DFT results

When a surface Zn atom (bonded to 3 F and O, and to Cl of the adsorbate; 1.4 Å below the adsorbate-free surface's top heavy atom; Zn-F 1.94 to 2.03 Å, Zn-O 2.09 Å, Zn-adsorbate Cl 2.45 Å) beside reacted HfCl4 (split into Cl3Hf (on F, O and Zn) and Cl (on Zn)) on fluorinated wurtzite ZnO(10-10), with 11.9 F per nm² (0.75 nm⁻² coverage) is calculated with r²SCAN ΔSCF on r²SCAN+rVV10 geometries (remark: its lab check passed, but had no case like this; the surface is metastable, as it has a lower form; other products may be lower), the core-level Zn 2p3/2 binding-energy shift (relative to the substrate's own line) is 0.45 eV, the initial-state part of the Zn 2p3/2 shift (relative to the substrate's own line) is -0.33 eV and the final-state (screening) part of the Zn 2p3/2 shift (relative to the substrate's own line) is 0.78 eV.
We ran HSE06 ΔSCF on r²SCAN+rVV10 geometries on a surface Zn atom (bonded to 3 O, and to O of the adsorbate; 1.5 Å below the adsorbate-free surface's top heavy atom) beside reacted H2O2 (split into HO2 (on Zn) and H (on O)) on bare non-crystalline InGaZnO$_{4}$ (0.86 nm⁻² coverage) (remark: its lab check passed, but had no case like this; one small patch, and a learned potential made the glass; other products may be lower) and found that its core-level Zn 2p3/2 binding-energy shift (relative to the substrate's own line) is 0.11 eV.